Computed values

Boltzmann equation in PET-OMat, on a structure that the potential relaxed and DFT didn't gives UO3 in P-3m1 (temperature: 300) a thermal-conductivity-weighted median phonon mean free path at 300 K from the BTE with a machine-learning interatomic potential of 14.8 nm. PBE gives CoTc$_3$Si$_2$ in #123 a formation energy from the elements of -0.30 eV per atom. r2SCAN+rVV10 predicts that EuTe2 in I4/mcm (remark: the magnetic order is undecided) has a maximum local magnetic moment of 6.86 Bohr magnetons, a saturation magnetization of 0.00 T, a magnitude of the spin polarization at the Fermi level of 0.0 % and a lowest energy among non-FM spin configurations, referenced to FM of -3 meV per magnetic atom. r²SCAN gives KRbCl$_2$F$_2$ in #107 a crystal density of 2.77 g/cm3, an energy relative to competing phases of 5 meV atom⁻¹ and an energy of cohesion of 3.00 eV per atom.